| compound | symmetry | functional | mean atomic volume [Å^3/atom] |
|---|---|---|---|
| TlLaP2Se6 | P21 | r2SCAN+rVV10 | 26.9 |